Calculated properties

AMSET without the carriers' screening of phonons (r²SCAN's bands fitted to HSE06's, with spin-orbit coupling) predicts that K2AgP (Cmcm) has a share of polar phonons in the pure crystal's scattering of electrons at 600 K of 98 %, a ratio of the best axis's peak power factor with electrons at 600 K by AMSET to the worst axis's at that doping of 6.7, a peak power factor with electrons at 600 K by AMSET along the best axis of 9.7 μW/(cm K²), a conductivity with 10¹⁹ electrons per cm³ at 600 K by AMSET of 26 S/cm and a mobility with 10¹⁹ electrons per cm³ at 600 K by AMSET of 16 cm²/(V s).

AMSET without the carriers' screening of phonons (r²SCAN's bands fitted to HSE06's, with spin-orbit coupling) predicts that Zn2TeSe (R3m) has a share of polar phonons in the pure crystal's scattering of electrons at 600 K of 97 %, a ratio of the best axis's peak power factor with electrons at 600 K by AMSET to the worst axis's at that doping of 1.2, a peak power factor with electrons at 600 K by AMSET along the best axis of 5.1 μW/(cm K²), a conductivity with 10¹⁹ electrons per cm³ at 600 K by AMSET of 189 S/cm and a mobility with 10¹⁹ electrons per cm³ at 600 K by AMSET of 118 cm²/(V s).

AMSET without the carriers' screening of phonons (r²SCAN's bands fitted to HSE06's, with spin-orbit coupling) predicts that Zn2SiTe4 (I-42m) has a share of polar phonons in the pure crystal's scattering of electrons at 600 K of 99 %, a ratio of the best axis's peak power factor with electrons at 600 K by AMSET to the worst axis's at that doping of 1.2, a peak power factor with electrons at 600 K by AMSET along the best axis of 7.5 μW/(cm K²), a conductivity with 10¹⁹ electrons per cm³ at 600 K by AMSET of 34 S/cm and a mobility with 10¹⁹ electrons per cm³ at 600 K by AMSET of 21 cm²/(V s).

AMSET without the carriers' screening of phonons (r²SCAN's bands fitted to HSE06's, with spin-orbit coupling) gives Tl3VSe4 (I-43m) a share of polar phonons in the pure crystal's scattering of electrons at 600 K of 92 %, a ratio of the best axis's peak power factor with electrons at 600 K by AMSET to the worst axis's at that doping of 1.0, a peak power factor with electrons at 600 K by AMSET along the best axis of 7.0 μW/(cm K²), a conductivity with 10¹⁹ electrons per cm³ at 600 K by AMSET of 2 S/cm and a mobility with 10¹⁹ electrons per cm³ at 600 K by AMSET of 1 cm²/(V s).

AMSET without the carriers' screening of phonons (r²SCAN's bands fitted to HSE06's, with spin-orbit coupling) predicts that Cd4Se3S (Pmn21) has a share of polar phonons in the pure crystal's scattering of electrons at 600 K of 96 %, a ratio of the best axis's peak power factor with electrons at 600 K by AMSET to the worst axis's at that doping of 1.1, a peak power factor with electrons at 600 K by AMSET along the best axis of 3.8 μW/(cm K²), a conductivity with 10¹⁹ electrons per cm³ at 600 K by AMSET of 157 S/cm and a mobility with 10¹⁹ electrons per cm³ at 600 K by AMSET of 98 cm²/(V s).

AMSET without the carriers' screening of phonons (r²SCAN's bands fitted to HSE06's, with spin-orbit coupling) predicts that AgIn2PSe2 (I-4m2) has a share of polar phonons in the pure crystal's scattering of electrons at 600 K of 95 %, a ratio of the best axis's peak power factor with electrons at 600 K by AMSET to the worst axis's at that doping of 1.1, a peak power factor with electrons at 600 K by AMSET along the best axis of 6.8 μW/(cm K²), a conductivity with 10¹⁹ electrons per cm³ at 600 K by AMSET of 416 S/cm and a mobility with 10¹⁹ electrons per cm³ at 600 K by AMSET of 260 cm²/(V s).

AMSET without the carriers' screening of phonons (r²SCAN's bands fitted to HSE06's, with spin-orbit coupling) predicts that CsIn5S8 (C2/m) has a share of polar phonons in the pure crystal's scattering of electrons at 600 K of 98 %, a ratio of the best axis's peak power factor with electrons at 600 K by AMSET to the worst axis's at that doping of 2.8, a peak power factor with electrons at 600 K by AMSET along the best axis of 5.3 μW/(cm K²), a conductivity with 10¹⁹ electrons per cm³ at 600 K by AMSET of 41 S/cm and a mobility with 10¹⁹ electrons per cm³ at 600 K by AMSET of 26 cm²/(V s).

DFT-r2SCAN gives BiRhTe (P213) (temperature: 600, carriers: electrons, doping: 19) a share of polar phonons in the pure crystal's scattering of electrons at 600 K of 88 %, a rate at which polar phonons scatter electrons in the pure crystal at 600 K of 26.3 per ps, an electrons' deformation potential of 2.4 eV and an electronic permittivity, as AMSET was given it of 31.9.

AMSET without the carriers' screening of phonons (r²SCAN's bands fitted to HSE06's, with spin-orbit coupling) predicts that Ag2Ga2SeS3 (C2) has a share of polar phonons in the pure crystal's scattering of electrons at 600 K of 93 %, a ratio of the best axis's peak power factor with electrons at 600 K by AMSET to the worst axis's at that doping of 1.1, a peak power factor with electrons at 600 K by AMSET along the best axis of 4.6 μW/(cm K²), a conductivity with 10¹⁹ electrons per cm³ at 600 K by AMSET of 133 S/cm and a mobility with 10¹⁹ electrons per cm³ at 600 K by AMSET of 83 cm²/(V s).

AMSET without the carriers' screening of phonons (r²SCAN's bands fitted to HSE06's, with spin-orbit coupling) predicts that K2ZnTe2 (Ibam) has a share of polar phonons in the pure crystal's scattering of electrons at 600 K of 98 %, a ratio of the best axis's peak power factor with electrons at 600 K by AMSET to the worst axis's at that doping of 8.7, a peak power factor with electrons at 600 K by AMSET along the best axis of 8.6 μW/(cm K²), a conductivity with 10¹⁹ electrons per cm³ at 600 K by AMSET of 7 S/cm and a mobility with 10¹⁹ electrons per cm³ at 600 K by AMSET of 4 cm²/(V s).

AMSET without the carriers' screening of phonons (r²SCAN's bands fitted to HSE06's, with spin-orbit coupling) predicts that LiAgGa2S4 (I-4) has a share of polar phonons in the pure crystal's scattering of electrons at 600 K of 95 %, a ratio of the best axis's peak power factor with electrons at 600 K by AMSET to the worst axis's at that doping of 1.0, a peak power factor with electrons at 600 K by AMSET along the best axis of 3.6 μW/(cm K²), a conductivity with 10¹⁹ electrons per cm³ at 600 K by AMSET of 67 S/cm and a mobility with 10¹⁹ electrons per cm³ at 600 K by AMSET of 42 cm²/(V s).

AMSET without the carriers' screening of phonons (r²SCAN's bands fitted to HSE06's, with spin-orbit coupling) gives spinel ZnIn2O4 (Fd-3m) a share of polar phonons in the pure crystal's scattering of electrons at 600 K of 99 %, a ratio of the best axis's peak power factor with electrons at 600 K by AMSET to the worst axis's at that doping of 1.0, a peak power factor with electrons at 600 K by AMSET along the best axis of 2.3 μW/(cm K²), a conductivity with 10¹⁹ electrons per cm³ at 600 K by AMSET of 59 S/cm and a mobility with 10¹⁹ electrons per cm³ at 600 K by AMSET of 37 cm²/(V s).

AMSET without the carriers' screening of phonons (r²SCAN's bands fitted to HSE06's, with spin-orbit coupling) predicts that ZnIn3AsSe4 (P1) has a share of polar phonons in the pure crystal's scattering of electrons at 600 K of 97 %, a ratio of the best axis's peak power factor with electrons at 600 K by AMSET to the worst axis's at that doping of 1.1, a peak power factor with electrons at 600 K by AMSET along the best axis of 5.1 μW/(cm K²), a conductivity with 10¹⁹ electrons per cm³ at 600 K by AMSET of 202 S/cm and a mobility with 10¹⁹ electrons per cm³ at 600 K by AMSET of 126 cm²/(V s).

DFT-r2SCAN gives Ga4GeSb2Te (I-42m) (temperature: 600, carriers: electrons, doping: 19) a share of polar phonons in the pure crystal's scattering of electrons at 600 K of 80 %, a rate at which polar phonons scatter electrons in the pure crystal at 600 K of 11.7 per ps, an electrons' deformation potential of 6.5 eV, an electronic permittivity, as AMSET was given it of 14.8 and a static permittivity, as AMSET was given it of 16.8.

AMSET without the carriers' screening of phonons (r²SCAN's bands fitted to HSE06's, with spin-orbit coupling) gives AgCuCdSiSe4 (I-4) a share of polar phonons in the pure crystal's scattering of electrons at 600 K of 95 %, a ratio of the best axis's peak power factor with electrons at 600 K by AMSET to the worst axis's at that doping of 1.2, a peak power factor with electrons at 600 K by AMSET along the best axis of 5.5 μW/(cm K²), a conductivity with 10¹⁹ electrons per cm³ at 600 K by AMSET of 206 S/cm and a mobility with 10¹⁹ electrons per cm³ at 600 K by AMSET of 128 cm²/(V s).

AMSET without the carriers' screening of phonons (r²SCAN's bands fitted to HSE06's, with spin-orbit coupling) gives Mg4ZnSe5 (R3m) a share of polar phonons in the pure crystal's scattering of electrons at 600 K of 95 %, a ratio of the best axis's peak power factor with electrons at 600 K by AMSET to the worst axis's at that doping of 3.9, a peak power factor with electrons at 600 K by AMSET along the best axis of 3.3 μW/(cm K²), a conductivity with 10¹⁹ electrons per cm³ at 600 K by AMSET of 71 S/cm and a mobility with 10¹⁹ electrons per cm³ at 600 K by AMSET of 45 cm²/(V s).

AMSET without the carriers' screening of phonons (r²SCAN's bands fitted to HSE06's, with spin-orbit coupling) predicts that Li2CuSb (F-43m) has a share of polar phonons in the pure crystal's scattering of electrons at 600 K of 87 %, a ratio of the best axis's peak power factor with electrons at 600 K by AMSET to the worst axis's at that doping of 1.0, a peak power factor with electrons at 600 K by AMSET along the best axis of 26.5 μW/(cm K²), a conductivity with 10¹⁹ electrons per cm³ at 600 K by AMSET of 75 S/cm and a mobility with 10¹⁹ electrons per cm³ at 600 K by AMSET of 47 cm²/(V s).

AMSET without the carriers' screening of phonons (r²SCAN's bands fitted to HSE06's, with spin-orbit coupling) gives RbAs (P212121) a share of polar phonons in the pure crystal's scattering of electrons at 600 K of 96 %, a ratio of the best axis's peak power factor with electrons at 600 K by AMSET to the worst axis's at that doping of 9.8, a peak power factor with electrons at 600 K by AMSET along the best axis of 6.9 μW/(cm K²), a conductivity with 10¹⁹ electrons per cm³ at 600 K by AMSET of 17 S/cm and a mobility with 10¹⁹ electrons per cm³ at 600 K by AMSET of 10 cm²/(V s).

AMSET without the carriers' screening of phonons (r²SCAN's bands fitted to HSE06's, with spin-orbit coupling) predicts that AgZnInS3 (Cm) has a share of polar phonons in the pure crystal's scattering of electrons at 600 K of 95 %, a ratio of the best axis's peak power factor with electrons at 600 K by AMSET to the worst axis's at that doping of 1.1, a peak power factor with electrons at 600 K by AMSET along the best axis of 4.3 μW/(cm K²), a conductivity with 10¹⁹ electrons per cm³ at 600 K by AMSET of 117 S/cm and a mobility with 10¹⁹ electrons per cm³ at 600 K by AMSET of 73 cm²/(V s).

AMSET without the carriers' screening of phonons (r²SCAN's bands fitted to HSE06's, with spin-orbit coupling) predicts that Cu2Al2TeSe3 (C2) has a share of polar phonons in the pure crystal's scattering of electrons at 600 K of 96 %, a ratio of the best axis's peak power factor with electrons at 600 K by AMSET to the worst axis's at that doping of 1.1, a peak power factor with electrons at 600 K by AMSET along the best axis of 7.2 μW/(cm K²), a conductivity with 10¹⁹ electrons per cm³ at 600 K by AMSET of 202 S/cm and a mobility with 10¹⁹ electrons per cm³ at 600 K by AMSET of 126 cm²/(V s).

AMSET without the carriers' screening of phonons (r²SCAN's bands fitted to HSE06's, with spin-orbit coupling) gives β-gallium oxide hydroxide a share of polar phonons in the pure crystal's scattering of electrons at 600 K of 92 %, a ratio of the best axis's peak power factor with electrons at 600 K by AMSET to the worst axis's at that doping of 1.2, a peak power factor with electrons at 600 K by AMSET along the best axis of 1.9 μW/(cm K²), a conductivity with 10¹⁹ electrons per cm³ at 600 K by AMSET of 34 S/cm and a mobility with 10¹⁹ electrons per cm³ at 600 K by AMSET of 21 cm²/(V s).

AMSET without the carriers' screening of phonons (r²SCAN's bands fitted to HSE06's, with spin-orbit coupling) predicts that K2ZnO2 (Ibam) has a share of polar phonons in the pure crystal's scattering of electrons at 600 K of 99 %, a ratio of the best axis's peak power factor with electrons at 600 K by AMSET to the worst axis's at that doping of 1.3, a peak power factor with electrons at 600 K by AMSET along the best axis of 1.5 μW/(cm K²), a conductivity with 10¹⁹ electrons per cm³ at 600 K by AMSET of 13 S/cm and a mobility with 10¹⁹ electrons per cm³ at 600 K by AMSET of 8 cm²/(V s).

AMSET without the carriers' screening of phonons (r²SCAN's bands fitted to HSE06's, with spin-orbit coupling) predicts that SbSe2 (Cmc21) has a share of polar phonons in the pure crystal's scattering of electrons at 600 K of 94 %, a ratio of the best axis's peak power factor with electrons at 600 K by AMSET to the worst axis's at that doping of 11.6, a peak power factor with electrons at 600 K by AMSET along the best axis of 57.3 μW/(cm K²), a conductivity with 10¹⁹ electrons per cm³ at 600 K by AMSET of 60 S/cm and a mobility with 10¹⁹ electrons per cm³ at 600 K by AMSET of 38 cm²/(V s).

AMSET without the carriers' screening of phonons (r²SCAN's bands fitted to HSE06's, with spin-orbit coupling) predicts that Cd3TeS2 (Fdd2) has a share of polar phonons in the pure crystal's scattering of electrons at 600 K of 96 %, a ratio of the best axis's peak power factor with electrons at 600 K by AMSET to the worst axis's at that doping of 1.0, a peak power factor with electrons at 600 K by AMSET along the best axis of 3.9 μW/(cm K²), a conductivity with 10¹⁹ electrons per cm³ at 600 K by AMSET of 147 S/cm and a mobility with 10¹⁹ electrons per cm³ at 600 K by AMSET of 92 cm²/(V s).